First-principles data

Compound  Symmetry  Functional  Result
wurtzite GaAs  P63mc  RPBE+D3  elastic constant C33 150.6 GPa; elastic constant C44 32.16 GPa
CaMgZr2P4  P4/mmm  DFT (PBE)  elastic constant C33 224.4 GPa; elastic constant C44 42.66 GPa; Poisson's ratio (Hill average) 0.254; longitudinal speed of sound in a polycrystal 6.582 km/s; transverse speed of sound in a polycrystal 3.780 km/s; elastic Debye temperature 462.6 K